DFT results

crystal, symmetry, case, method, remark, work function [eV]
Pt4Cu3Al intermetallic, C2/m, "(100) face, 9.9 Å thick", r2SCAN+SOC, -, 5.03
Sr3PdSn3Bi2 intermetallic, -, "(10-10)-oriented film, ~14 Å thick, indexed on the ordered crystal's axes, outermost Sr replaced by Eu", r2SCAN, -, 3.18
Nb6Mo5Pt intermetallic, Immm, "(001) face, 20.3 Å thick", HSE06, -, 4.63
CaZnGe, P-62m, "(10-10) surface, 6.0 Å film", PBEsol, -, 3.13
Mg2Sc3Ni2, -, "(110) film, about 11 Å thick (on the ordered crystal's own axes), with Cd for the outermost Mg", PBEsol, -, 3.87
TaPt2S3Se3, Cm, "two-dimensional structure, layer number N = 1", rVV10, doubtful, 4.82
Pd6AlSn2, P-62m, "(10-10) surface, 12.1 Å film", PBEsol, -, 4.71
Zr3Se4, -, "(001) film, about 12 Å thick", r2SCAN, -, 4.76
Ta3Mo5 intermetallic, I4/mmm, "(100) face, 6.7 Å thick", r2SCAN, -, 4.71
Ag6Al intermetallic, C2/m, "(001) face, 18.8 Å thick", mBEEF, -, 4.06
Fe2Co intermetallic, P-3m1, "(10-10) face, 10.3 Å thick", r2SCAN, -, 4.34
hafnium indium selenide HfInSe2, R3m, "(11-20) face, 7.2 Å thick", HSE06, -, 4.12
hafnium titanium oxide HfTi2O, Cmmm, "(100) face, 4.6 Å thick", r2SCAN+D3(BJ), -, 3.88
Nb4V2Mo3 intermetallic, P-3m1, "(10-10) face, 7.8 Å thick", HSE06, -, 3.79
UPS, P4/nmm, "(100) surface, 5.6 Å film", PBEsol+SOC, -, 3.65
Rh2CuAl intermetallic, Fm-3m, "(110) face, 6.3 Å thick", PBEsol, -, 5.00
Sc2RuZn4, P4/nmm, "(100) surface, 6.7 Å film", HSE06, -, 3.98
zirconium tantalum carbide ZrTaC2, C2/m, "(010) face, 6.4 Å thick", PBEsol, -, 3.80
Ba2Ag2Sn intermetallic, C2/c, "(010) face, 9.4 Å thick", HSE06, doubtful, 2.72
Sr3Au2Sn2 intermetallic, C2/m, "(001) face, 15.1 Å thick", r2SCAN, -, 3.33
IrNi intermetallic, I4_1/amd, "(100) face, 7.3 Å thick", vdW-DF-C09, -, 5.02
ScIrAl2 intermetallic, Cmcm, "(001) face, 7.0 Å thick", r2SCAN, -, 4.03
zirconium ruthenium silicide ZrRu2Si2, -, "(100)-oriented film, ~8 Å thick, indexed on the ordered crystal's axes, outermost Ru replaced by Pd", HSE06, doubtful, 4.70
V4MoPt5, P4/mmm, "(110) surface, 7.6 Å film", r2SCAN, -, 4.83